Calculated properties

I-phase copper(I) tetrathiomolybdate / r²SCAN+rVV10 / theoretical Kane energy parameter of the lowest vertical band-to-band transition 0.38 eV
GaTiO3I (space group R-3) / r2SCAN / theoretical Kane energy parameter of the lowest vertical band-to-band transition 0.08 eV
WAl2O6 (space group P-31m) / r²SCAN+rVV10 / theoretical Kane energy parameter of the lowest vertical band-to-band transition 0.73 eV
ThCuKTeS2 (space group Cmcm), gap: HSE06, wavelength: 589, thickness: 500 / r2SCAN / theoretical Kane energy parameter of the lowest vertical band-to-band transition 0.00 eV
GaNaTe2 (space group I4/mcm) / r²SCAN+rVV10 / theoretical Kane energy parameter of the lowest vertical band-to-band transition 0.00 eV
KBr2Cl (space group P2/m), gap: HSE06, wavelength: 589, thickness: 500 / r²SCAN+rVV10 / theoretical Kane energy parameter of the lowest vertical band-to-band transition 0.00 eV
β-indium(I) chloride, gap: HSE06, wavelength: 589, thickness: 500 / r²SCAN+rVV10 / theoretical Kane energy parameter of the lowest vertical band-to-band transition 0.40 eV
Ra2AgO3 (space group C2/m) / r2SCAN / theoretical Kane energy parameter of the lowest vertical band-to-band transition 1.80 eV / theoretical optical absorption edge minus bandgap 0.11 eV
SbNH2S (space group Immm) / r2SCAN / theoretical Kane energy parameter of the lowest vertical band-to-band transition 5.57 eV / theoretical optical absorption edge minus bandgap 0.03 eV
BaNaAs (space group P-62m) / r2SCAN / theoretical Kane energy parameter of the lowest vertical band-to-band transition 0.13 eV
tungsten ditelluride (space group P-6m2) / r²SCAN+D4 / theoretical Kane energy parameter of the lowest vertical band-to-band transition 2.27 eV
Au2NaKH6 (space group P4/nmm) / r2SCAN / theoretical Kane energy parameter of the lowest vertical band-to-band transition 6.69 eV
BaYAgS3 (space group C2/m) / r2SCAN / theoretical Kane energy parameter of the lowest vertical band-to-band transition 0.00 eV
scandium carbodiimide (space group C2/m), gap: HSE06, wavelength: 589, thickness: 500 / r2SCAN / theoretical Kane energy parameter of the lowest vertical band-to-band transition 0.59 eV
Sb2TeSe2 (space group R3m) / r2SCAN / theoretical Kane energy parameter of the lowest vertical band-to-band transition 1.90 eV / theoretical optical absorption edge minus bandgap 0.04 eV
Sr3P14 (space group P21/c) / r²SCAN+rVV10 / theoretical Kane energy parameter of the lowest vertical band-to-band transition 0.34 eV
SbSeBr (space group Pnma) / r²SCAN+D4 / theoretical Kane energy parameter of the lowest vertical band-to-band transition 0.20 eV
Ag3Na2RbAs2 (space group R-3m) / r²SCAN+rVV10 / theoretical Kane energy parameter of the lowest vertical band-to-band transition 3.99 eV / theoretical optical absorption edge minus bandgap 0.03 eV
niobium oxide dibromide (space group Cm), gap: HSE06, wavelength: 589, thickness: 500 / r2SCAN / theoretical Kane energy parameter of the lowest vertical band-to-band transition 0.00 eV
AuBa2O3 (space group C2/m) / r2SCAN / theoretical Kane energy parameter of the lowest vertical band-to-band transition 3.17 eV / theoretical optical absorption edge minus bandgap 0.13 eV
SnMgLi2Te4 (space group I-42m) / r²SCAN+rVV10 / theoretical Kane energy parameter of the lowest vertical band-to-band transition 2.31 eV / theoretical optical absorption edge minus bandgap 0.17 eV
Na5MgSnSb (space group R3m) / r²SCAN+rVV10 / theoretical Kane energy parameter of the lowest vertical band-to-band transition 7.65 eV / theoretical optical absorption edge minus bandgap 0.49 eV
CdY4Cl12 (space group C2/m) / r²SCAN+rVV10 / theoretical Kane energy parameter of the lowest vertical band-to-band transition 0.01 eV
NaAuF4 (space group I4/mcm), gap: HSE06, wavelength: 589, thickness: 500 / r2SCAN / theoretical Kane energy parameter of the lowest vertical band-to-band transition 0.00 eV